formula & symmetry & method & wavelength (dip in reflectance) [nm] & reflectance (dip in reflectance) [%] \\
\hline
Sc6AlSb2 & P-62m & r2SCAN meta-GGA & 480 & 36 \\